Calculated properties

CaRh2TlSn (I4mm), at 5 GPa
functional: r2SCAN
N(E) within ~0.2 eV of E_F: 0.398 states/eV per atom

Ni₂GaAl (P4/mmm)
functional: r2SCAN
basal-plane resistivity due to electron-phonon scattering at room temperature: 7.162 micro-ohm cm
c-axis resistivity due to electron-phonon scattering at room temperature: 8.431 micro-ohm cm
λ: 0.352
electronic mean free path at room temperature: 13.57 nm

ZnPbP2 (I-42d)
functional: PET-OMat-S+D3(BJ) (machine-learned potential)
remark: without LO-TO splitting
highest-frequency Γ mode without LO–TO splitting: 344 1/cm

ZnBiI (Cmcm), under uniaxial strain of +0.8% in the [001] direction
functional: LDA
strain energy E_s: 0.252 meV atom⁻¹
applied uniaxial stress (σ > 0 for tension): 0.310 GPa

La2ZnGa3Al4 (P-4m2)
functional: PBEsol
N(E) within ~0.2 eV of E_F: 0.436 states/eV per atom

InAl₂P₃ (I-4m2)
functional: r2SCAN
atomic volume: 22.1 Å³/atom

In2Ga2S3Se (Cm)
functional: optB88-vdW
m_h* (harmonic average over directions): 0.304 m_0

NiCuAl (Cmcm), (010) in-plane biaxial strain of +1.2%
functional: r2SCAN
computed bandgap energy: 0.00 eV